DFT results

1. Li2O [R-3m], neutral O vacancy, under +1.6% of biaxial strain in the (111) plane, 24-atom cell, O-rich: MACE-MPA-0 (machine-learned potential) formation energy E_f 7.16 eV
2. trigonal tungsten molybdenum silicide WMoSi2 [P-3m1], (10-10) facet, slab thickness = 8.1 Å: GGA-PBEsol surface energy σ 2.36 J/m2